Simulation summary

compound	case	theory	E⊥(F) at t = 7.38 fs [eV]	E⊥(F) at t = 16.32 fs [eV]	E⊥(F) at t = 25.64 fs [eV]	E⊥(F) at t = 39.69 fs [eV]	E⊥(F) at t = 56.3 fs [eV]
GaN(0001), with three F for every four top Ga atoms	recoil ejection of F from the surface, kick along the outward normal to the F atom, which has 1 F-Ga bond to the surface and is outermost, 1.05 nm² cell at 0 K, one trajectory after a recoil of 5.735 eV	r²SCAN molecular dynamics	4.35	2.73	1.76	1.14	0.81